Computed values

Crystal	System	Method	Remark	Result
gaseous AlCl⁻	doublet, anion of: aluminium monochloride	ωB97X-D3(BJ)	more diffuse functions might bind the anion more	Hirshfeld charge on the Al atom -0.56 e; Hirshfeld charge on the Cl atom -0.44 e; Hirshfeld spin population on the Al atom 0.93; Hirshfeld spin population on the Cl atom 0.07
gaseous AlHMeCl⁺	doublet, cation of: chlorohydrido(methyl)aluminium	ωB97X-D3(BJ)	-	Hirshfeld charge on the Al atom 0.76 e; Hirshfeld charge on the lone H on the central Al -0.04 e; Hirshfeld charge on the methyl ligand 0.33 e; Hirshfeld charge on the Cl atom -0.05 e; Hirshfeld spin population on the Al atom 0.15; Hirshfeld spin population on the lone H on the central Al 0.09
gaseous AlMe2(nBu)	name: butyldimethylaluminium	ωB97X-D3(BJ)	-	Hirshfeld charge on the Al atom 0.52 e; Hirshfeld charge on each methyl ligand -0.21 e; Hirshfeld charge on the butyl ligand -0.10 e
gaseous Al(SH)2⁺	singlet, cation of: bis(sulfanyl)aluminium	ωB97X-D3(BJ)	-	Hirshfeld charge on the Al atom 0.80 e; Hirshfeld charge on each sulfanyl ligand 0.10 e
gaseous Al(nPr)Cl⁻	singlet, anion of: chloro(propyl)aluminium	ωB97X-D3(BJ)	-	Hirshfeld charge on the Al atom -0.16 e; Hirshfeld charge on the propyl ligand -0.43 e; Hirshfeld charge on the Cl atom -0.41 e
gaseous AlH(OiPr)⁻	singlet, anion of: hydrido(isopropoxo)aluminium	ωB97X-D3(BJ)	-	Hirshfeld charge on the Al atom -0.26 e; Hirshfeld charge on the lone H on the central Al -0.27 e; Hirshfeld charge on the isopropoxo ligand -0.46 e
gaseous AlH(OSiH3)⁻	singlet, anion of: hydrido(siloxo)aluminium	ωB97X-D3(BJ)	-	Hirshfeld charge on the Al atom -0.20 e; Hirshfeld charge on the lone H on the central Al -0.26 e; Hirshfeld charge on the siloxo ligand -0.55 e
gaseous AlHI2	name: hydridodiiodoaluminium	ωB97X-D3(BJ)	-	Hirshfeld charge on the Al atom 0.40 e; Hirshfeld charge on the H atom -0.14 e; Hirshfeld charge on each I atom -0.13 e